1. MgZrPd2 (P4/mmm), (110) surface, 9.1 Å film: LDA density of states within about 0.2 eV of the Fermi level 0.640 states/eV per atom
2. L21 TaCo₂Ga, (110) slab, 4.2 Å thick film: r2SCAN density of states within about 0.2 eV of the Fermi level 0.920 states/eV per atom, spin polarisation near the Fermi level 15.18 %, largest spin moment on one atom 0.745 μB
3. rhombohedral CaGe₂As₂ (R3̄m): HSEsol density of states within about 0.2 eV of the Fermi level 0.036 states/eV per atom
4. monoclinic Mg₃Y₄Ru₂ (P2/m), (110) slab, 3.4 Å thick film: SG4 density of states within about 0.2 eV of the Fermi level 0.878 states/eV per atom